Compound  Case  Functional  Remark  Result
SiO2 on 4H-SiC(11-20)  O vacancy (charge 0; 4.4 Å into the amorphous SiO2 from the interface; nearest its centre are Si at 1.3 Å, Si at 1.3 Å and O at 2.0 Å) in a stack  PBEsol on HSE06 geometries  atoms' shifts narrowly missed their lab check; one small model of the interface  initial-state Si 2p binding-energy shift caused by the defect (mean over 2 atoms 1.3 Å from the defect's centre) -0.04 eV; initial-state O 1s binding-energy shift caused by the defect (one atom 2.0 Å from the defect's centre) 0.13 eV; initial-state O 1s binding-energy shift caused by the defect (one atom 2.3 Å from the defect's centre, the lower in value of 2 sorts there) 0.08 eV; initial-state O 1s binding-energy shift caused by the defect (one atom 2.3 Å from the defect's centre, the higher in value of 2 sorts there) 0.22 eV; initial-state O 1s binding-energy shift caused by the defect (one atom 2.4 Å from the defect's centre) 0.03 eV; initial-state O 1s binding-energy shift caused by the defect (one atom 2.6 Å from the defect's centre) -0.02 eV
SiO2 on Si3N4  interstitial O (charge 0; 2.4 Å into the amorphous Si3N4 from the interface; nearest its centre are O at 0.0 Å, Si at 1.6 Å and Si at 1.6 Å) in a stack  PBEsol on HSE06 geometries  atoms' shifts narrowly missed their lab check; one small model of the interface; atoms move off their sites  initial-state Si 2p binding-energy shift caused by the defect (one atom 1.6 Å from the defect's centre, the lower in value of 2 sorts there) -0.73 eV; initial-state Si 2p binding-energy shift caused by the defect (one atom 1.6 Å from the defect's centre, the higher in value of 2 sorts there) 0.13 eV; initial-state N 1s binding-energy shift caused by the defect (mean over 2 atoms 2.6 Å from the defect's centre, the lower in value of 2 sorts there) -0.26 eV; initial-state N 1s binding-energy shift caused by the defect (one atom 2.6 Å from the defect's centre, the higher in value of 2 sorts there) 0.63 eV; initial-state N 1s binding-energy shift caused by the defect (one atom 2.7 Å from the defect's centre) 0.06 eV; initial-state N 1s binding-energy shift caused by the defect (one atom 2.8 Å from the defect's centre) -0.17 eV